DFT results

With MACE-MPA-0 (machine-learned potential), we obtain for a neutral Sc-on-Si antisite in Sc6Si2Te3Se (P-1) (36-atom cell, from the pure elements) (remark: doubtful: the cell, or its vacuum, may be too small for this result) a formation enthalpy of 3.60 eV.
With HSE06, we obtain for a neutral Na vacancy in NaPSe3 (P-1) (30-atom cell, from the pure elements) (remark: doubtful: it includes the strain energy of another functional's geometry) a formation enthalpy of 3.38 eV.
With rev-vdW-DF2, we obtain for neutral antisite bismuth on the platinum sublattice (site 4 of 4) in Pt9Sn2Bi (P4/mmm) (24-atom cell, from the pure elements) (remark: doubtful: it includes the strain energy of another functional's geometry) a formation enthalpy of 1.99 eV.
Calculations on neutral oxygen at an interstitial site in BaAuSn (Imm2) (24-atom cell, from the pure elements) with r2SCAN+D3(BJ) (remark: doubtful: it includes the strain energy of another functional's geometry) yield a formation enthalpy of -3.16 eV.
With LAK, we obtain for a neutral vacancy on the oxygen sublattice (site 3 of 3) in Ca3MgO4 (Pmmm) (32-atom cell, from the pure elements) (remark: doubtful: it includes the strain energy of another functional's geometry) a formation enthalpy of 7.09 eV.
Calculations on a neutral vacancy on the aluminum sublattice (site 1 of 6) in GaAl6P2As5 (Imm2) (28-atom cell, from the pure elements) with PBEsol (remark: doubtful: the cell, or its vacuum, may be too small for this result) yield a formation enthalpy of 3.41 eV.
With SevenNet-l3i5 (machine-learned potential), we obtain for a neutral Tl interstitial in NaTlSbCl6 (P312) (27-atom cell, from the pure elements) a formation enthalpy of -1.87 eV.
With PET-OMat-S (machine-learned potential), we obtain for neutral antisite antimony on the selenium sublattice in Cu3SbSe4 (P-43m) (32-atom cell, from the pure elements) a formation enthalpy of 0.89 eV.
Calculations on neutral antisite silver on the sodium sublattice in NaAg3S2 (Fd-3m) (24-atom cell, from the pure elements) with PBEsol yield a formation enthalpy of 2.11 eV.
Calculations on neutral antisite aluminum on the rhodium sublattice in Hf2TiRh2NiAl3 (Amm2) (27-atom cell, from the pure elements) with r2SCAN+SOC (remark: doubtful: it includes the strain energy of another functional's geometry) yield a formation enthalpy of 1.37 eV.
With HSE06, we obtain for a neutral vacancy on the yttrium sublattice (next to 3 Sc and 9 Y) in Y3Sc2 (R-3m) (35-atom cell, Y-rich) (remark: doubtful: it includes the strain energy of another functional's geometry) a formation enthalpy of 1.71 eV.
Calculations on a neutral In vacancy in Au3In4 (I-43d) (28-atom cell, Au-rich) with r2SCAN yield a formation enthalpy of 0.37 eV.
With PBEsol, we obtain for neutral antisite tantalum on the tungsten sublattice (next to 1 Mo and 7 Ta) in Ta5W6Mo (Immm) (24-atom cell, from the pure elements) a formation enthalpy of 0.21 eV.
With HSE06, we obtain for a neutral vacancy on the oxygen sublattice (3-fold site) in TbC3O6H3 (R3m) (26-atom cell, from the pure elements) (remark: doubtful: it includes the strain energy of another functional's geometry) a formation enthalpy of 5.34 eV.
Calculations on neutral boron at an interstitial site in CrPd14Ga (P4/mmm) (32-atom cell, from the pure elements) with HSE06 (remark: doubtful: it includes the strain energy of another functional's geometry) yield a formation enthalpy of -1.36 eV.
With PBEsol, we obtain for a neutral Sr vacancy (12-fold site) in Sr3Zn2Sn2 (Immm) (35-atom cell, from the pure elements) a formation enthalpy of 3.19 eV.
Calculations on a neutral native scandium interstitial in Sc3Pt2Sn3 (P31m) (24-atom cell, from the pure elements) with r2SCAN yield a formation enthalpy of 0.96 eV.
With r2SCAN+SOC, we obtain for a neutral vacancy on the hafnium sublattice in HfZrV4 (F-43m) (24-atom cell, from the pure elements) (remark: doubtful: it includes the strain energy of another functional's geometry) a formation enthalpy of 2.98 eV.
With r2SCAN, we obtain for neutral antisite tellurium on the selenium sublattice in Y8SiTe3Se3 (R-3m) (30-atom cell, from the pure elements) a formation enthalpy of 1.25 eV.
Calculations on a neutral vacancy on the nickel sublattice in LiNiH3 (Pm-3m) (40-atom cell, from the pure elements) with PBEsol yield a formation enthalpy of 0.88 eV.
Calculations on neutral carbon at an interstitial site in LaRh3Ga2 (P6/mmm) (36-atom cell, from the pure elements) with BEEF-vdW (remark: doubtful: it includes the strain energy of another functional's geometry) yield a formation enthalpy of 1.95 eV.
Calculations on neutral antisite chromium on the aluminum sublattice in ZnCrAlS4 (Imma) (28-atom cell, from the pure elements) with PBEsol yield a formation enthalpy of 1.07 eV.
With LDA, we obtain for a neutral S-on-Te antisite (site 3 of 4) in Cd6HgS3Te4 (R3m) (42-atom cell, from the pure elements) (remark: doubtful: it includes the strain energy of another functional's geometry) a formation enthalpy of -0.48 eV.
With BLYP, we obtain for a neutral Sb vacancy (site 1 of 4) in In5Al2Sb7 (Imm2) (28-atom cell, from the pure elements) (remark: doubtful: it includes the strain energy of another functional's geometry) a formation enthalpy of 1.58 eV.